DFT results

Compound & Case & Theory & Remark & Result \\
\hline
amorphous WO3 with 4.1 OH per nm² (a model of tungsten's native oxide) & reaction AcOH → OAc* + H* (by O-H scission; AcOH = acetic acid), 1.46 nm² cell, gas at 10 Pa & transition-state theory on HSE06-D3(BJ)//r2SCAN+rVV10 & r2SCAN+rVV10 missed its lab check on sticking probabilities; a higher saddle may lie on the way; an unconfirmed saddle; one patch of a glass that a learned potential made; the product can fall back, so it assumes a further step that takes 1 s; with estimated vibrations & log10 of the net rate per site in s⁻¹, ignoring competing reactions (150 °C) -5.9; log10 of the net rate per site in s⁻¹, ignoring competing reactions (250 °C) -7.2; log10 of the net rate per site in s⁻¹, ignoring competing reactions (350 °C) -8.1; log10 of the net rate per site in s⁻¹, ignoring competing reactions (450 °C) -8.7 \\
gas-phase ion-pair formation e⁻ + HMe-amd → Me-amd⁺ (rearranged) + H⁻ + e⁻ & parent molecule: N,N'-dimethylacetamidine & PBE0-D3(BJ)//ωB97X-D3(BJ) & not checked against measurements & thermochemical threshold energy at 0 K 11.50 eV \\
reaction Ti(N(CH3)2)2Cl2* → Ti(N(CH3)2)Cl2* + N(CH3)2* on Al-terminated Al3Ti(110) & - & rev-vdW-DF2 & this method missed its lab check & activation barrier from the adsorbed reactant 0.66 eV; energy of the transition state relative to the gas-phase reactant -1.52 eV \\
interstitial O in amorphous In-Ga-Zn-O with an In:Ga:Zn atomic ratio of 10:1:1 & at a site where it rests at charge 0 as a peroxide ion, with O bonded to In at 2.23 Å, In at 2.25 Å, and O bonded to Zn at 1.97 Å, In at 2.26 Å, In at 2.41 Å, Fermi level at the conduction band minimum, against ½O2 & DD-PBE0 & a learned potential made the glass; not checked against measurements, and a related check on crystals missed; one site in one model & formation energy (charge 0) 0.93 eV; formation energy (charge -2) -0.44 eV \\
the gas-phase reaction ZnMe(iBu) → ZnHMe + Me2C=CH2 & - & CCSD(T)//PBE0-D3(BJ) & not checked against measurements & reaction enthalpy at 298 K 97.4 kJ/mol \\
a-Al₂O₃ (7.2 F/nm²) & surface Al atom (bonded to F and 3 O; 1.6 Å below the adsorbate-free surface's top heavy atom) beside intact adsorbed NH3, coverage 0.90 per nm² & PBEsol ΔSCF on r2SCAN+rVV10 geometries & its lab check passed, but had no case like this; one small patch, and a learned potential made the glass; the surface is metastable, as it has a lower form; a bond of the surface opens & core-level Al 2p3/2 binding-energy shift (relative to the substrate's own line) -0.09 eV \\
ZrO₂:(La,Nb) in the polar Pca2₁ phase, on 6.25% and 6.25% of cation sites respectively & stress-free, one quasi-random Zr28La2Nb2O64 cell, lowest unconstrained path found for polarization reversal in 32 formula units & HSE06 on r2SCAN+rVV10 geometries & - & calculated band gap (at the transition state) 4.82 eV \\
amorphous InGaZnO₄ & Ga atom (bonded to 4 O; to 5 O without the defect; 2.21 Å from the defect) at an O vacancy (charge +2; the missing O was bonded to 1 In and 2 Ga; nearest metals Ga at 1.9 Å, Ga at 2.2 Å, In at 2.3 Å, Zn at 2.8 Å and Zn at 2.9 Å) & DFT (r2SCAN) & not checked against measurements; a learned potential made the glass; without the cell's charged background, about 0.2 eV higher per unit of positive charge; with the core hole its sign may differ & initial-state Ga 1s binding-energy shift (relative to its element's mean in the defect-free film) 0.24 eV; initial-state Ga 1s binding-energy shift (relative to the same atom without the defect) 0.02 eV \\
β-Si₃N₄ & nearest-neighbor C_{N}–Oᵢ pair, in its lowest form at each charge & DD-r2SCAN & not checked against measurements & lowest principal value of the elastic dipole (positive if it expands the crystal) (charge +1, Fermi level at the valence band top) 7.9 eV; middle principal value of the elastic dipole (positive if it expands the crystal) (charge +1, Fermi level at the valence band top) 23.7 eV; highest principal value of the elastic dipole (positive if it expands the crystal) (charge +1, Fermi level at the valence band top) 31.1 eV \\
gas-phase abstraction from MoO₂F₂ by CH₃ to form MoO₂F and CH₃F & - & ωB97M-V//ωB97X-D3(BJ) & - & Eckart tunneling factor at the highest transition state (100 °C) 2; Eckart tunneling factor at the highest transition state (200 °C) 1.5; Eckart tunneling factor at the highest transition state (300 °C) 1.3; Eckart tunneling factor at the highest transition state (400 °C) 1.2 \\
Si–Si bond scission by aqueous OH⁻ in SiH(GeH₃)₂-SiH₃ (SiGe cluster model) & 3 further explicit waters, etchant at 1 mol/L, associative path & LC-ωPBE-D3(BJ)/SMD//B3LYP-D4 & this method missed its lab check & Gibbs energy of the reactant complex relative to the separated reactants (25 °C) 31.7 kJ/mol; Gibbs energy of the first transition state relative to the separated reactants (Si-O forms, 25 °C) 61.0 kJ/mol; Gibbs energy of the first intermediate relative to the separated reactants (adduct, 25 °C) 45.2 kJ/mol; Gibbs energy of the second transition state relative to the separated reactants (Si-Si breaks, 25 °C) 82.6 kJ/mol; Gibbs energy of the second intermediate relative to the separated reactants (with the bond broken and a new group on the center, 25 °C) 64.6 kJ/mol; Gibbs energy of the product complex relative to the separated reactants (25 °C) -40.4 kJ/mol \\
c-Si & Geᵢ, net spin 1 μB at charge +1 and 0 μB at charge 0, in a metastable form at charge +1 & HISS & one charge is never the lowest (negative U); such values missed their lab check & vertical emission energy if radiative (electron capture at charge +1) 0.57 eV; vertical photoionization energy (electron release from charge 0) 1.18 eV; vertical emission energy if radiative (hole capture at charge 0) 0.24 eV; vertical photoionization energy (hole release from charge +1) 0.84 eV \\